Relaxed structures from a DFT study of Be on Si's site at the perfect 60° dislocation in Si (Fd-3m)

They can include metastable forms and reference structures, such as a clean host or a free molecule. Learned potentials proposed many of the starting structures, and made any amorphous part.

The defect in the dipole's cell (BeSi575, charge -2), relaxed in r2SCAN:
576
Lattice="18.2425 -18.9558 -1.0481 21.6862 18.9558 0.6063 0 0 15.3992" pbc="T T T"
Si 23.836 -0.409 -0.183
Si 25.98 0.43 -0.192
Si 17.63 -2.763 -0.062
Si 19.82 -16.203 0.009
Si 22.106 -15.403 0.022
Si 22.268 -5.922 0.049
Si 15.481 -3.599 0.007
Si 22.121 -3.555 -0.035
Si 24.332 -2.747 -0.017
Si 15.478 -15.434 0.066
Si 15.636 -13.084 0.134
Si 22.274 -13.035 0.071
Si 17.841 -12.251 0.088
Si 24.547 -12.267 0.111
Si 17.893 -9.891 0.106
Si 24.601 -9.873 0.109
Si 20.104 -9.084 0.082
Si 13.502 -6.835 0.145
Si 20.057 -6.72 0.051
Si 26.891 -6.631 0.123
Si 15.643 -5.952 0.087
Be 29.089 -3.291 0.133
Si 11.299 -3.181 0.142
Si 13.539 -9.154 0.174
Si 26.849 -9.055 0.167
Si 29.098 -5.629 0.187
Si 11.34 -9.886 0.341
Si 10.895 -0.932 0.33
Si 31.428 -2.642 0.366
Si 32.242 -0.377 0.448
Si 9.127 -6.145 0.481
Si 38.791 -0.426 0.511
Si 34.492 0.398 0.517
Si 6.912 -6.787 0.603
Si 9.145 -3.859 0.586
Si 34.948 2.727 0.728
Si 4.99 -2.748 0.755
Si 30.79 3.832 0.894
Si 33.022 6.764 0.878
Si 5.435 -0.412 0.968
Si 7.71 0.31 1.038
Si 1.141 0.41 0.973
Si 30.808 6.118 1
Si 8.402 2.62 1.133
Si 28.596 9.863 1.14
Si 29.032 0.891 1.154
Si 28.639 3.143 1.336
Si 10.844 3.293 1.342
Si 10.842 5.748 1.296
Si 26.438 6.813 1.335
Si 13.081 9.067 1.315
Si 26.396 9.131 1.307
Si 24.3 13.067 1.349
Si 17.676 5.913 1.433
Si 24.295 5.931 1.394
Si 13.095 6.642 1.36
Si 19.888 6.71 1.431
Si 19.833 9.074 1.401
Si 15.337 9.871 1.375
Si 22.045 9.877 1.376
Si 22.093 12.237 1.395
Si 15.377 12.268 1.373
Si 17.655 13.025 1.413
Si 24.457 15.419 1.418
Si 15.624 2.725 1.496
Si 22.312 2.744 1.541
Si 17.833 3.547 1.515
Si 24.463 3.579 1.472
Si 17.825 15.395 1.462
Si 20.112 16.187 1.475
Si 13.978 -0.458 1.674
Si 20.545 -0.414 1.726
Si 16.117 0.387 1.662
Si 22.723 0.401 1.73
Si 27.182 -0.346 1.76
Si 18.754 -15.401 1.946
Si 18.762 -3.568 1.88
Si 25.584 -3.476 1.945
Si 14.378 -2.81 1.926
Si 20.946 -2.763 1.866
Si 27.842 -2.652 1.878
Si 16.518 -16.241 1.969
Si 18.929 -13.04 2.002
Si 21.168 -12.237 1.996
Si 21.224 -9.869 2.006
Si 16.796 -9.099 2.036
Si 23.461 -9.075 2.021
Si 16.742 -6.745 2.012
Si 23.436 -6.694 1.984
Si 18.926 -5.929 1.967
Si 25.667 -5.869 2.008
Si 12.366 -3.909 2.046
Si 14.573 -12.265 2.067
Si 14.612 -9.928 2.095
Si 27.978 -9.912 2.107
Si 30.208 -6.604 2.096
Si 12.436 -6.192 2.122
Si 32.502 -5.862 2.242
Si 32.634 -3.469 2.245
Si 31.173 0.697 2.247
Si 10.235 -9.167 2.305
Si 10.23 -6.866 2.366
Si 34.978 -2.766 2.353
Si 35.497 -0.434 2.433
Si 8.125 -2.953 2.547
Si 37.765 0.378 2.456
Si 5.864 -5.965 2.552
Si 5.939 -3.638 2.648
Si 33.95 3.608 2.668
Si 10.848 -0.899 2.776
Si 31.748 2.921 2.757
Si 34.054 5.938 2.774
Si 2.188 -0.399 2.898
Si 4.477 0.405 2.936
Si 8.569 -0.671 2.958
Si 4.953 2.743 2.994
Si 29.715 6.822 2.975
Si 29.697 9.125 3.036
Si 7.3 3.467 3.06
Si 7.422 5.859 3.092
Si 27.549 6.041 3.241
Si 9.71 6.607 3.197
Si 11.965 9.921 3.224
Si 25.307 9.933 3.226
Si 12.151 2.625 3.322
Si 14.285 5.879 3.306
Si 16.52 6.695 3.345
Si 23.19 6.726 3.318
Si 16.476 9.076 3.308
Si 23.134 9.081 3.295
Si 18.717 9.862 3.326
Si 18.767 12.232 3.334
Si 25.343 12.26 3.259
Si 21.009 13.029 3.331
Si 25.555 2.791 3.418
Si 14.398 3.496 3.384
Si 21.178 3.556 3.446
Si 27.644 3.716 3.365
Si 21.006 5.915 3.363
Si 21.187 15.391 3.389
Si 23.432 16.219 3.372
Si 12.691 0.306 3.502
Si 18.995 2.747 3.461
Si 17.225 -0.425 3.63
Si 19.389 0.399 3.621
Si 23.931 -0.394 3.681
Si 26.098 0.485 3.668
Si 22.115 -3.551 3.816
Si 17.637 -2.769 3.795
Si 24.33 -2.745 3.823
Si 19.821 -16.198 3.86
Si 15.46 -15.436 3.901
Si 22.104 -15.394 3.871
Si 22.274 -13.028 3.919
Si 17.839 -12.253 3.935
Si 20.103 -9.084 3.929
Si 20.056 -6.718 3.896
Si 15.642 -5.959 3.942
Si 22.269 -5.92 3.893
Si 15.491 -3.603 3.852
Si 29.052 -3.295 3.937
Si 11.222 -3.001 3.856
Si 15.629 -13.081 3.972
Si 24.547 -12.262 3.958
Si 17.891 -9.892 3.954
Si 24.598 -9.869 3.955
Si 26.853 -9.065 4.012
Si 13.514 -6.875 4.049
Si 26.846 -6.638 3.96
Si 29.098 -5.748 4.014
Si 13.543 -9.186 4.053
Si 11.337 -9.91 4.197
Si 31.494 -2.653 4.171
Si 32.049 -0.315 4.199
Si 9.136 -6.099 4.319
Si 34.394 0.402 4.321
Si 6.922 -6.76 4.445
Si 9.137 -3.8 4.41
Si 38.804 -0.431 4.366
Si 5.015 -2.749 4.622
Si 34.918 2.728 4.56
Si 33.012 6.738 4.736
Si 1.132 0.417 4.818
Si 30.801 3.776 4.766
Si 5.536 -0.423 4.858
Si 30.799 6.074 4.862
Si 7.88 0.289 4.975
Si 8.434 2.626 4.993
Si 28.599 9.887 4.984
Si 10.848 5.752 5.149
Si 26.424 6.854 5.131
Si 26.393 9.165 5.128
Si 10.859 3.301 5.2
Si 24.294 5.941 5.24
Si 13.1 6.64 5.213
Si 13.085 9.065 5.163
Si 15.341 9.868 5.226
Si 22.046 9.878 5.227
Si 22.094 12.239 5.247
Si 15.382 12.263 5.215
Si 24.306 13.063 5.21
Si 15.613 2.725 5.343
Si 28.715 2.978 5.321
Si 24.449 3.587 5.328
Si 17.672 5.909 5.284
Si 19.886 6.707 5.284
Si 19.833 9.073 5.252
Si 17.659 13.018 5.263
Si 17.835 15.385 5.312
Si 24.472 15.418 5.282
Si 20.117 16.183 5.326
Si 22.302 2.751 5.385
Si 17.828 3.541 5.365
Si 13.845 -0.503 5.497
Si 16.012 0.376 5.497
Si 22.718 0.407 5.546
Si 20.554 -0.414 5.557
Si 18.763 -3.572 5.734
Si 20.945 -2.763 5.717
Si 27.241 -0.327 5.672
Si 16.502 -16.236 5.811
Si 18.746 -15.404 5.794
Si 21.165 -12.24 5.848
Si 23.423 -6.7 5.835
Si 18.933 -5.931 5.818
Si 12.293 -3.741 5.809
Si 25.545 -3.501 5.789
Si 14.379 -2.813 5.763
Si 27.801 -2.645 5.844
Si 18.925 -13.043 5.852
Si 14.591 -12.279 5.923
Si 21.22 -9.871 5.856
Si 16.801 -9.098 5.887
Si 23.459 -9.081 5.872
Si 16.749 -6.742 5.862
Si 12.387 -6.066 5.938
Si 25.658 -5.886 5.87
Si 14.629 -9.953 5.955
Si 27.976 -9.909 5.959
Si 30.221 -6.604 5.975
Si 10.238 -9.149 6.145
Si 32.514 -5.866 6.087
Si 32.628 -3.473 6.114
Si 10.221 -6.846 6.205
Si 34.979 -2.759 6.188
Si 35.454 -0.421 6.245
Si 31.366 0.648 6.218
Si 37.744 0.382 6.285
Si 5.881 -5.96 6.407
Si 8.188 -2.952 6.42
Si 29.087 0.877 6.405
Si 5.984 -3.63 6.512
Si 33.995 3.617 6.533
Si 31.808 2.929 6.633
Si 34.07 5.944 6.63
Si 2.169 -0.394 6.729
Si 4.439 0.417 6.747
Si 4.952 2.748 6.836
Si 29.706 6.843 6.814
Si 8.771 -0.728 6.916
Si 7.3 3.482 6.9
Si 7.42 5.869 6.938
Si 29.699 9.143 6.876
Si 9.71 6.611 7.046
Si 27.573 3.886 7.133
Si 27.5 6.169 7.058
Si 23.139 9.084 7.146
Si 11.965 9.915 7.069
Si 25.325 9.909 7.086
Si 25.361 12.246 7.115
Si 12.154 2.594 7.181
Si 14.395 3.484 7.239
Si 14.282 5.87 7.159
Si 21.014 5.914 7.214
Si 16.516 6.69 7.196
Si 23.198 6.731 7.169
Si 16.475 9.071 7.159
Si 18.715 9.858 7.177
Si 18.765 12.227 7.186
Si 21.006 13.026 7.182
Si 21.182 15.386 7.239
Si 23.419 16.223 7.215
Si 18.997 2.747 7.311
Si 25.559 2.789 7.253
Si 21.181 3.553 7.3
Si 17.222 -0.42 7.445
Si 12.754 0.279 7.426
Si 23.823 -0.403 7.516
Si 19.398 0.399 7.452
Si 25.965 0.438 7.505
Si 17.627 -2.763 7.638
Si 19.82 -16.201 7.709
Si 22.107 -15.402 7.721
Si 20.053 -6.721 7.75
Si 22.265 -5.924 7.748
Si 15.478 -3.599 7.706
Si 22.11 -3.558 7.664
Si 24.321 -2.741 7.682
Si 15.476 -15.436 7.765
Si 15.634 -13.085 7.834
Si 22.275 -13.033 7.77
Si 17.84 -12.252 7.788
Si 24.549 -12.267 7.811
Si 17.891 -9.892 7.806
Si 24.597 -9.871 7.808
Si 20.103 -9.085 7.781
Si 13.501 -6.836 7.844
Si 26.844 -6.641 7.822
Si 15.642 -5.952 7.786
Si 29.086 -3.298 7.838
Si 11.299 -3.181 7.842
Si 13.539 -9.154 7.874
Si 26.854 -9.068 7.867
Si 29.1 -5.753 7.887
Si 11.34 -9.885 8.041
Si 10.895 -0.932 8.03
Si 31.534 -2.64 8.052
Si 32.22 -0.328 8.145
Si 9.128 -6.145 8.181
Si 38.79 -0.426 8.211
Si 34.497 0.392 8.215
Si 6.913 -6.787 8.303
Si 9.145 -3.859 8.286
Si 34.943 2.728 8.427
Si 4.992 -2.748 8.455
Si 30.791 3.836 8.595
Si 33.022 6.765 8.578
Si 5.436 -0.412 8.668
Si 7.711 0.31 8.738
Si 1.142 0.411 8.673
Si 30.807 6.122 8.7
Si 8.402 2.62 8.833
Si 28.596 9.863 8.84
Si 29.04 0.91 8.852
Si 28.636 3.159 9.039
Si 10.845 3.293 9.041
Si 10.842 5.747 8.996
Si 26.437 6.814 9.037
Si 13.083 9.067 9.016
Si 26.396 9.132 9.007
Si 24.301 13.066 9.049
Si 17.676 5.913 9.133
Si 24.294 5.934 9.094
Si 13.096 6.639 9.06
Si 19.888 6.709 9.132
Si 19.834 9.073 9.101
Si 15.341 9.867 9.075
Si 22.046 9.877 9.077
Si 22.093 12.237 9.095
Si 15.382 12.263 9.073
Si 17.659 13.022 9.113
Si 24.46 15.418 9.117
Si 15.625 2.723 9.195
Si 22.31 2.745 9.241
Si 17.832 3.547 9.215
Si 24.46 3.582 9.173
Si 17.824 15.391 9.163
Si 20.113 16.186 9.175
Si 13.978 -0.459 9.374
Si 20.541 -0.414 9.425
Si 16.117 0.386 9.363
Si 22.718 0.402 9.435
Si 27.177 -0.299 9.459
Si 18.754 -15.4 9.645
Si 18.758 -3.569 9.578
Si 25.547 -3.491 9.645
Si 14.377 -2.81 9.626
Si 20.941 -2.762 9.567
Si 16.516 -16.24 9.669
Si 18.929 -13.04 9.702
Si 21.168 -12.237 9.697
Si 21.223 -9.868 9.706
Si 16.795 -9.1 9.736
Si 23.461 -9.076 9.724
Si 16.741 -6.746 9.711
Si 23.426 -6.695 9.687
Si 18.925 -5.929 9.668
Si 25.661 -5.878 9.728
Si 12.365 -3.909 9.746
Si 27.795 -2.611 9.71
Si 14.573 -12.266 9.767
Si 14.612 -9.928 9.795
Si 27.975 -9.914 9.814
Si 30.219 -6.607 9.849
Si 12.436 -6.192 9.822
Si 32.513 -5.876 9.95
Si 10.235 -9.167 10.005
Si 32.624 -3.488 9.998
Si 31.164 0.704 9.972
Si 10.23 -6.866 10.066
Si 34.978 -2.765 10.051
Si 35.492 -0.433 10.14
Si 8.126 -2.953 10.247
Si 37.763 0.378 10.155
Si 5.864 -5.965 10.251
Si 5.94 -3.639 10.348
Si 33.951 3.608 10.371
Si 10.848 -0.9 10.476
Si 31.747 2.93 10.462
Si 34.053 5.939 10.474
Si 2.189 -0.398 10.597
Si 4.478 0.405 10.636
Si 8.57 -0.671 10.658
Si 4.953 2.743 10.694
Si 29.714 6.822 10.676
Si 29.696 9.125 10.736
Si 7.3 3.467 10.76
Si 7.421 5.859 10.793
Si 27.549 6.041 10.942
Si 9.71 6.604 10.898
Si 11.963 9.911 10.925
Si 25.307 9.933 10.927
Si 12.152 2.624 11.022
Si 14.287 5.876 11.006
Si 16.52 6.694 11.045
Si 23.191 6.726 11.019
Si 16.477 9.076 11.011
Si 23.134 9.08 10.995
Si 18.718 9.861 11.026
Si 18.767 12.23 11.037
Si 25.343 12.26 10.959
Si 21.01 13.029 11.031
Si 25.556 2.79 11.114
Si 14.399 3.494 11.083
Si 21.178 3.556 11.147
Si 27.644 3.716 11.074
Si 21.006 5.915 11.063
Si 21.189 15.39 11.088
Si 23.433 16.219 11.07
Si 12.692 0.305 11.202
Si 18.995 2.746 11.161
Si 17.225 -0.425 11.33
Si 19.389 0.399 11.323
Si 23.931 -0.393 11.38
Si 26.098 0.488 11.396
Si 22.113 -3.55 11.511
Si 17.638 -2.769 11.495
Si 24.327 -2.743 11.545
Si 19.821 -16.198 11.559
Si 15.46 -15.436 11.602
Si 22.103 -15.394 11.57
Si 22.273 -13.028 11.62
Si 17.838 -12.253 11.635
Si 20.103 -9.084 11.63
Si 20.056 -6.718 11.597
Si 15.642 -5.959 11.642
Si 22.269 -5.919 11.6
Si 15.491 -3.603 11.551
Si 11.222 -3.001 11.556
Si 15.628 -13.081 11.672
Si 24.547 -12.262 11.659
Si 17.891 -9.892 11.654
Si 24.597 -9.869 11.658
Si 26.852 -9.065 11.72
Si 13.514 -6.875 11.749
Si 26.843 -6.639 11.681
Si 29.038 -3.29 11.722
Si 13.542 -9.186 11.753
Si 29.093 -5.746 11.753
Si 11.337 -9.91 11.897
Si 31.486 -2.652 11.914
Si 32.045 -0.315 11.919
Si 9.136 -6.099 12.019
Si 34.392 0.402 12.03
Si 6.923 -6.76 12.145
Si 9.137 -3.8 12.111
Si 38.803 -0.432 12.066
Si 5.015 -2.749 12.321
Si 34.917 2.727 12.263
Si 33.011 6.737 12.437
Si 1.131 0.417 12.516
Si 30.798 3.774 12.474
Si 5.536 -0.424 12.558
Si 30.798 6.072 12.563
Si 7.88 0.289 12.675
Si 8.434 2.626 12.693
Si 28.599 9.887 12.684
Si 26.425 6.853 12.832
Si 26.393 9.164 12.828
Si 10.859 3.3 12.9
Si 10.848 5.751 12.851
Si 24.296 5.938 12.939
Si 13.1 6.639 12.909
Si 13.085 9.062 12.87
Si 15.34 9.868 12.927
Si 22.046 9.877 12.927
Si 22.095 12.238 12.947
Si 15.38 12.264 12.937
Si 24.306 13.062 12.91
Si 15.614 2.724 13.043
Si 28.715 2.961 13.024
Si 24.453 3.584 13.03
Si 17.673 5.909 12.985
Si 19.886 6.707 12.984
Si 19.833 9.072 12.953
Si 17.659 13.018 12.964
Si 17.833 15.385 13.016
Si 24.473 15.418 12.981
Si 20.115 16.183 13.021
Si 22.305 2.749 13.085
Si 17.829 3.541 13.066
Si 13.847 -0.504 13.197
Si 16.013 0.375 13.198
Si 20.558 -0.415 13.257
Si 22.723 0.406 13.252
Si 18.767 -3.571 13.433
Si 20.949 -2.763 13.419
Si 27.242 -0.369 13.372
Si 16.503 -16.237 13.511
Si 18.746 -15.404 13.494
Si 21.165 -12.24 13.548
Si 23.432 -6.697 13.538
Si 18.934 -5.93 13.519
Si 12.294 -3.741 13.509
Si 25.573 -3.485 13.485
Si 14.38 -2.813 13.464
Si 18.925 -13.043 13.551
Si 14.591 -12.279 13.623
Si 21.222 -9.871 13.557
Si 16.801 -9.097 13.587
Si 23.459 -9.079 13.575
Si 16.75 -6.742 13.562
Si 12.388 -6.066 13.638
Si 25.663 -5.874 13.59
Si 14.63 -9.953 13.655
Si 27.978 -9.909 13.666
Si 30.204 -6.601 13.727
Si 27.819 -2.658 13.669
Si 10.238 -9.149 13.845
Si 32.497 -5.851 13.796
Si 10.222 -6.846 13.905
Si 32.621 -3.454 13.873
Si 34.972 -2.761 13.887
Si 31.366 0.635 13.944
Si 35.457 -0.424 13.951
Si 37.743 0.382 13.984
Si 5.881 -5.96 14.107
Si 8.187 -2.952 14.12
Si 29.08 0.854 14.105
Si 5.983 -3.63 14.212
Si 33.992 3.616 14.237
Si 31.808 2.92 14.336
Si 34.071 5.942 14.33
Si 2.168 -0.394 14.428
Si 4.438 0.416 14.446
Si 4.952 2.748 14.535
Si 29.706 6.842 14.515
Si 8.77 -0.728 14.616
Si 7.3 3.482 14.6
Si 7.421 5.869 14.639
Si 29.7 9.142 14.576
Si 9.71 6.613 14.746
Si 27.574 3.879 14.832
Si 27.502 6.163 14.758
Si 23.14 9.083 14.845
Si 11.966 9.923 14.767
Si 25.325 9.909 14.786
Si 25.361 12.246 14.815
Si 12.154 2.594 14.881
Si 14.395 3.485 14.937
Si 14.282 5.87 14.859
Si 21.014 5.913 14.914
Si 16.516 6.69 14.896
Si 23.199 6.729 14.869
Si 16.474 9.071 14.861
Si 18.714 9.86 14.876
Si 18.764 12.228 14.888
Si 21.005 13.026 14.881
Si 21.18 15.387 14.937
Si 23.417 16.223 14.913
Si 18.999 2.746 15.011
Si 25.562 2.778 14.954
Si 21.184 3.553 15
Si 17.225 -0.42 15.145
Si 12.754 0.279 15.125
Si 19.402 0.398 15.152
